Simulation summary

| Crystal | Symmetry | System | Theory | Remark | Result |
|---|---|---|---|---|---|
| amorphous hydrogenated silicon carbide (a-SiC:H) containing 42 at.% hydrogen (Si40C44H60 model) | - | one CO2 molecule, at one cell's lowest site, centred 2.15 Å from the nearest atom of the undisturbed glass, closest contact O to H 2.11 Å | rev-vdW-DF2 on r2SCAN+rVV10 geometries | not checked against measurements; the glass is a bond-switching model; for the intact gas, which may also react with the glass | E_sol (vs. free gas, < 0 if bound) 0.27 eV |
| RuAl | Pm-3m | magnesium substitutional on aluminum | PBEsol on r2SCAN geometries | not checked against measurements | E_sol(Mg), μ_Mg = E_bulk(Mg), μ_Al = E_bulk(Al) 1.89 eV |
| additional sodium atom in the amorphous MgAl2O4 matrix | - | charge +1, Fermi level at mid-gap, mean over cells' lowest sites | r2SCAN meta-GGA | not checked against measurements; a learned potential made the glass | formation energy in the Na-rich limit (bulk Na reference) -1.56 eV; incorporation energy relative to an isolated Na atom -2.63 eV |
| BPSG oxide with atomic ratios B/Si = 3/14 and P/Si = 2/14 (simulation cell Si28B6P4O75) | - | one CH4 molecule, at one cell's lowest site, centred 2.97 Å from the nearest atom of the undisturbed glass, closest contact H to O 2.52 Å | PBE0-D3(BJ) on r2SCAN+rVV10 geometries | not checked against measurements; the glass is a bond-switching model | E_sol (vs. free gas, < 0 if bound) -0.26 eV |
| a-Si4O5N2 | - | one Cl2 molecule, at one cell's lowest site, centred 3.03 Å from the nearest atom of the undisturbed glass, closest contact Cl to O 2.96 Å | r2SCAN on r2SCAN+rVV10 geometries | not checked against measurements; a learned potential made the glass; for the intact gas, which may also react with the glass | E_sol (vs. free gas, < 0 if bound) -0.01 eV |
| Ti5Si3 | P63/mcm | Li on Ti's site, the lowest of the inequivalent sites, rich limits set by the pure elements or spontaneous vacancies, ignoring other compounds | PBEsol on r2SCAN geometries | not checked against measurements | dissolution energy of Li from bulk Li (Ti-rich) 1.56 eV; dissolution energy of Li from bulk Li (Si-rich) 0.22 eV |
| additional copper atom in the amorphous Al3O3N matrix | - | charge +2, Fermi level at mid-gap, mean over cells' lowest sites | DD-PBE0 on r2SCAN geometries | not checked against measurements; a learned potential made the glass; charge or spin leaves the guest in some cells; the glass settled further in some cells | incorporation energy relative to an isolated Cu atom -1.31 eV |
| NiAl | Pm-3m | F trapped at a vacancy of Ni, F next to 2 Al, including the vacancy's formation, F taken from HF with release of H2, removed Ni referred to the pure element | RPBE on rescaled r2SCAN geometries | not checked against measurements | heat of solution without zero-point correction 2.22 eV; E_sol incl. r2SCAN ZPE 2.15 eV |
| Ta4N5 | I4/m | Al on Ta's site | RPBE on r2SCAN geometries | not checked against measurements | E_sol(Al), μ_Al = E_bulk(Al), μ_Ta = E_bulk(Ta) 0.48 eV |
| ZrN | Fm-3m | Si on N's site | optB86b-vdW on r2SCAN geometries | not checked against measurements | Si impurity formation energy, referenced to bulk Si and N2 5.78 eV |
| Cu | Fm-3m | substitutional tungsten atom | RPBE on r2SCAN geometries | not checked against measurements | W defect formation energy (reference: elemental bulk W) 2.15 eV |
| CuAl2 | I4/mcm | Cr on Al's site, rich limits set by the pure elements or spontaneous vacancies, ignoring other compounds | RPBE on r2SCAN geometries | not checked against measurements | dissolution energy of Cr from bulk Cr (Cu-rich) 0.57 eV; dissolution energy of Cr from bulk Cr (Al-rich) 0.80 eV |
| additional gallium atom in the amorphous AlN matrix | - | charge +1, Fermi level at mid-gap, mean over cells' lowest sites | DD-PBE0 on r2SCAN geometries | not checked against measurements; a learned potential made the glass | incorporation energy relative to an isolated Ga atom -1.72 eV |
| WC | P-6m2 | manganese substitutional on carbon, rich limits set by the pure elements or spontaneous vacancies, ignoring other compounds | optB86b-vdW on r2SCAN geometries | not checked against measurements | dissolution energy of Mn from bulk Mn (W-rich) 4.71 eV; dissolution energy of Mn from bulk Mn (C-rich) 5.20 eV |
| additional copper atom in the amorphous Si3N4 matrix | - | charge -1, Fermi level at mid-gap, mean over cells' lowest sites | r2SCAN+rVV10 on r2SCAN geometries | not checked against measurements; a learned potential made the glass; the guest binds to a flaw of the glass in some cells | formation energy in the Cu-rich limit (bulk Cu reference) 1.49 eV; incorporation energy relative to an isolated Cu atom -2.64 eV |
| extra molybdenum atom in amorphous hydrogenated silicon carbide (a-SiC:H) with H content of 42% | - | charge +1, Fermi level at mid-gap, mean over cells' lowest sites | PBEsol on r2SCAN geometries | not checked against measurements; the glass is a bond-switching model | formation energy in the Mo-rich limit (bulk Mo reference) 3.14 eV; incorporation energy relative to an isolated Mo atom -3.97 eV |
| added tin atom in amorphous SiOₓ at x = 1.5 | - | charge 0, mean over cells' lowest sites | DD-PBE0 on r2SCAN geometries | not checked against measurements; the glass is a bond-switching model | incorporation energy relative to an isolated Sn atom -0.38 eV |
| Nb2N | P-31m | nickel substitutional on niobium, rich limits set by the pure elements or spontaneous vacancies, ignoring other compounds | optB86b-vdW on r2SCAN geometries | not checked against measurements | dissolution energy of Ni from bulk Ni (Nb-rich) 2.34 eV; dissolution energy of Ni from bulk Ni (N-rich) 0.76 eV |
| Si27C18O45H54 supercell representing low-k OSG (SiCOH) with 2 terminal methyls per 3 Si | - | one He atom, at one cell's lowest site, centred 2.76 Å from the nearest atom of the undisturbed glass, closest contact He to H 2.78 Å | r2SCAN+rVV10 | not checked against measurements; the glass is a bond-switching model | E_sol (vs. free gas, < 0 if bound) -0.02 eV; vibrational zero-point contribution to the solution energy E_sol 0.01 eV |
| TaC | Fm-3m | silicon substitutional on tantalum, rich limits set by the pure elements or spontaneous vacancies, ignoring other compounds | optB86b-vdW on r2SCAN geometries | not checked against measurements | dissolution energy of Si from bulk Si (Ta-rich) 2.58 eV; dissolution energy of Si from bulk Si (C-rich) 1.98 eV |
| Ir | Fm-3m | N–vacancy complex, N next to 3 Ir, including the vacancy's formation, N taken from N2 gas | r2SCAN+rVV10 on rescaled r2SCAN geometries | not checked against measurements | heat of solution without zero-point correction 3.78 eV; E_sol incl. r2SCAN ZPE 3.79 eV |
| TiSi2 | Fddd | Zn on Si's site, rich limits set by the pure elements or spontaneous vacancies, ignoring other compounds | r2SCAN meta-GGA | not checked against measurements | dissolution energy of Zn from bulk Zn (Ti-rich) 0.27 eV; dissolution energy of Zn from bulk Zn (Si-rich) 1.07 eV |
| Al3Sc | Pm-3m | phosphorus in an interstitial position, most stable site, P next to 5 Al and 4 Sc, host Al displaced off the lattice sites, P taken from PH3 with release of H2 | r2SCAN meta-GGA | not checked against measurements | heat of solution without zero-point correction 1.90 eV; E_sol (with ZPE) 1.71 eV |
| low-k organosilicate glass (SiCOH) with a 1:1 CH3:Si ratio (Si22C22O33H66 supercell) | - | one HCl molecule, at one cell's lowest site, centred 2.69 Å from the nearest atom of the undisturbed glass, closest contact H to O 1.84 Å | rev-vdW-DF2 on r2SCAN+rVV10 geometries | not checked against measurements; the glass is a bond-switching model | E_sol (vs. free gas, < 0 if bound) -0.46 eV |
| Ni | Fm-3m | He trapped at a vacancy, ferromagnetic, He next to 12 Ni, including the vacancy's formation, He taken from He gas | r2SCAN on rescaled RPBE geometries | not checked against measurements; this functional tends to overestimate metals' moments | heat of solution without zero-point correction 3.48 eV; solution energy including RPBE zero-point energy 3.56 eV |
| hydrogenated a-Si containing 10 atomic percent hydrogen (represented by H12Si108) | - | one CH4 molecule, at one cell's lowest site, centred 2.25 Å from the nearest atom of the undisturbed glass, closest contact H to H 2.07 Å | r2SCAN+rVV10 | not checked against measurements; a learned potential made the glass | E_sol (vs. free gas, < 0 if bound) 0.05 eV; vibrational zero-point contribution to the solution energy E_sol 0.07 eV |
| Ta | Im-3m | Ni on Ta's site | RPBE on r2SCAN geometries | not checked against measurements | Ni defect formation energy (reference: elemental bulk Ni) -0.01 eV |
| Ru2Al3 | I4/mmm | Cl bound to the Ru vacancy, Cl next to 4 Ru and 5 Al, one Al atom moved from its own site to a site of Ru, including the vacancy's formation, Cl taken from HCl with release of H2, removed Ru referred to the pure element | PBEsol on rescaled r2SCAN geometries | not checked against measurements | heat of solution without zero-point correction 4.14 eV; E_sol incl. r2SCAN ZPE 4.14 eV |
| IrSi | Pnma | hydrogen in an interstitial position, most stable site without zero-point energy, H next to 2 Ir and 2 Si, H taken from H2 gas | r2SCAN meta-GGA | not checked against measurements | heat of solution without zero-point correction 0.61 eV |
| additional molybdenum atom in the amorphous Ga2O3 matrix | - | charge +5, Fermi level at mid-gap, mean over cells' lowest sites | r2SCAN meta-GGA | not checked against measurements; a learned potential made the glass | formation energy in the Mo-rich limit (bulk Mo reference) -1.42 eV; incorporation energy relative to an isolated Mo atom -7.03 eV |
| ZrB2 | P6/mmm | nickel substitutional on boron | r2SCAN meta-GGA | not checked against measurements; may not be converged with the cell's size | E_sol(Ni), μ_Ni = E_bulk(Ni), μ_B = E_bulk(B) 1.93 eV |
| SiO2 (amorphous, low density) | - | one N2 molecule, at one cell's lowest site, centred 3.29 Å from the nearest atom of the undisturbed glass, closest contact N to O 3.29 Å | r2SCAN on r2SCAN+rVV10 geometries | not checked against measurements; the glass is a bond-switching model | E_sol (vs. free gas, < 0 if bound) -0.08 eV |